Task: estimate the AM05 result for Ga₂In₃MgO₈ (space group Imm2) (remark: doubtful: it includes the strain energy of another functional's geometry).
Answer: formation energy -1.75 eV/atom

Q: What does MS-PBEl give for CSe₂TaV (space group P3m1) (remark: doubtful: it includes the strain energy of another functional's geometry)?
A: The formation energy is -0.68 eV/atom.

Task: estimate the DFT-PBEsol result for ordered In₀.₆Al₀.₃Ga₀.₁P (space group C2) (remark: doubtful: it relaxed to a cell whose proportions differ from the given one's by over 8%).
Answer: formation energy -0.32 eV/atom

Q: What does DFT-PBEsol give for TiV2NbO8 (space group Pm)?
A: The formation energy is -2.62 eV/atom.

Task: estimate the r2SCAN+D3(BJ) result for Nb₃S₁₀V (space group Pm).
Answer: formation energy -0.82 eV/atom

Task: estimate the LAK result for IrSiTe (space group P21/c) (remark: doubtful: it includes the strain energy of another functional's geometry).
Answer: formation energy -0.47 eV/atom

Q: What does hybrid DFT (HSE06) give for LaLuO₃ (space group C2/m)?
A: The formation energy is -3.52 eV/atom.

Q: What does DFT-PBEsol give for Mg2GePbP4 (space group I-4)?
A: The formation energy is -0.19 eV/atom.

Q: What does DFT-PBEsol give for O₄TiV (space group Pmma)?
A: The formation energy is -2.75 eV/atom.

Task: estimate the optB88-vdW result for FeNi₂Pt₂ (space group R3m) (remark: doubtful: it includes the strain energy of another functional's geometry).
Answer: formation energy -0.04 eV/atom

Q: What does hybrid DFT (HSE06) give for TaNb4 (space group I4/m) (remark: doubtful: it includes the strain energy of another functional's geometry)?
A: The formation energy is 0.00 eV/atom.

Task: estimate the PET-OMAD-S+D3(BJ) (machine-learned potential) result for a two-dimensional crystal of S₂SnZn (space group Cm) (1 ML).
Answer: formation energy -0.38 eV/atom

Q: What does hybrid DFT (HSE06) give for SScSe (space group P1̄)?
A: The formation energy is -1.69 eV/atom.

Q: What does DFT (r2SCAN) give for AlO₃Y (space group Pmc2₁)?
A: The formation energy is -3.57 eV/atom.
Experimentally, AlO3Y (perovskite, Pnma) has a formation enthalpy of -1813.4 kJ/mol (298 K).

Q: What does BEEF-vdW give for Co₃Ge₈Ni (space group C2) (remark: doubtful: it includes the strain energy of another functional's geometry)?
A: The formation energy is -0.09 eV/atom.

Q: What does DFT (r2SCAN) give for HRb₂SbSn (space group P2₁/m)?
A: The formation energy is -0.42 eV/atom.

Q: What does MS0 give for AlO₄W (space group C2/m) (remark: doubtful: it includes the strain energy of another functional's geometry)?
A: The formation energy is -2.59 eV/atom.

Q: What does WC give for ordered Mg₀.₂Zn₀.₈Pt (space group P4/mmm) (remark: doubtful: it includes the strain energy of another functional's geometry)?
A: The formation energy is -0.62 eV/atom.

Task: estimate the DFT (r2SCAN) result for Mg4SbAsN (space group Cmcm).
Answer: formation energy -0.65 eV/atom

Q: What does hybrid DFT (HSE06) give for CrAl12 (space group Im-3) (remark: doubtful: it includes the strain energy of another functional's geometry)?
A: The formation energy is 0.01 eV/atom.

Q: What does DFT-PBEsol give for In₅P₂S₃Sb (space group Pmm2)?
A: The formation energy is -0.29 eV/atom.

Q: What does hybrid DFT (HSE06) give for YLuHf4C3N3 (space group P2/m) (remark: doubtful: it includes the strain energy of another functional's geometry)?
A: The formation energy is -1.46 eV/atom.

Task: estimate the DFT (r2SCAN) result for AgAuCs₂F₆ (space group I4/mmm).
Answer: formation energy -2.03 eV/atom

Task: estimate the hybrid DFT (HSE06) result for C₃CoNP₂Sr₃ (space group Pm).
Answer: formation energy -0.28 eV/atom

Task: estimate the DFT-PBEsol result for Ag4Ta3NbO12 (space group Im-3m).
Answer: formation energy -1.95 eV/atom

Q: What does DFT (r2SCAN) give for As₃Cu₂In₈Li₂PS₈ (space group Pm)?
A: The formation energy is -0.70 eV/atom.

Q: What does hybrid DFT (HSE06) give for CuIn₄Pd₂ (space group R3̄m) (remark: doubtful: it includes the strain energy of another functional's geometry)?
A: The formation energy is -0.36 eV/atom.

Q: What does DFT (LDA) give for Ca₂O₈SrV₂ (space group C2/m) (remark: doubtful: it includes the strain energy of another functional's geometry)?
A: The formation energy is -3.26 eV/atom.

Q: What does DFT-PBEsol give for CsRbTe₃ (space group Cmc2₁)?
A: The formation energy is -0.73 eV/atom.

Task: estimate the hybrid DFT (HSE06) result for ordered Cs₀.₂₅Rb₀.₇₅BaAs₀.₅Sb₀.₅ (space group I4mm).
Answer: formation energy -0.84 eV/atom

Q: What does r2SCAN+D3(BJ) give for a two-dimensional crystal of Cl₂HfS₂ (space group C2/m) (1 ML)?
A: The formation energy is -1.61 eV/atom.

Q: What does MACE-MPA-0 (machine-learned potential) give for CoNi4Cu5 (space group C2/m)?
A: The formation energy is 0.05 eV/atom.